DFT results

Formula & Space group & System & expt. & Functional & Remark & Result \\
\hline
intermetallic V2Mn3Co & #166 & - & - & DFT (PBEsol) & - & reflectivity at 589 nm 66.23 %; RI at 589 nm 3.782; extinction coefficient k at 589 nm 4.683; RI at 193 nm 0.884; extinction coefficient k at 193 nm 2.463 \\
intermetallic AgCu & #123 & - & - & v2-sregTM & - & reflectivity at 589 nm 77.61 %; RI at 589 nm 0.746; extinction coefficient k at 589 nm 3.207; RI at 193 nm 1.078; extinction coefficient k at 193 nm 1.323 \\
SnGe5Se5Te & #10 & - & - & AM05 & - & reflectivity at 589 nm 75.55 %; RI at 589 nm 3.779; extinction coefficient k at 589 nm 6.243; RI at 193 nm 1.389; extinction coefficient k at 193 nm 1.629 \\
platinum silicide Pt2Si3 & #194 & +1% uniaxial strain along [11-20] & - & DFT (PBEsol) & - & reflectivity at 589 nm 48.51 %; RI at 589 nm 2.975; extinction coefficient k at 589 nm 2.704; extinction coefficient k at 193 nm 2.055 \\
gold indium antimonide Au3InSb2 & #63 & +1% uniaxial strain along [100] & - & DFT (PBEsol) & - & reflectivity at 589 nm 77.75 %; RI at 589 nm 1.774; extinction coefficient k at 589 nm 4.919; RI at 193 nm 0.958; extinction coefficient k at 193 nm 1.844 \\
AlSn2TaO6 & Fm-3m & - & - & r2SCAN meta-GGA & - & reflectivity at 589 nm 23.78 %; RI at 589 nm 2.904; RI at 193 nm 1.598; extinction coefficient k at 193 nm 2.291 \\
titanium aluminum oxide TiAlO3 & #62 & - & - & r2SCAN meta-GGA & - & reflectivity at 589 nm 10.04 %; RI at 589 nm 1.922; extinction coefficient k at 589 nm 0.086; RI at 193 nm 2.448; extinction coefficient k at 193 nm 1.171 \\
silver indium sulfide (AgInS2) & #33 & - & AgInS2 (chalcopyrite, I-42d): refractive index = 2.5 & RS-DDH & doubtful: the k-mesh, or the interpolation on it, may be too coarse & reflectivity at 589 nm 19.83 %; RI at 589 nm 2.557; extinction coefficient k at 589 nm 0.324 \\